First-principles data

Task: estimate the B2GP-PLYP-D3(BJ)//ωB97X-D3(BJ) result for the gas-phase ion-pair formation e⁻ + Fe(allyl)2 → Fe(allyl)⁺ + allyl⁻ + e⁻ (remark: not checked against measurements; a ground state's spin is unsure).
Answer: thermochemical threshold at 0 K 9.47 eV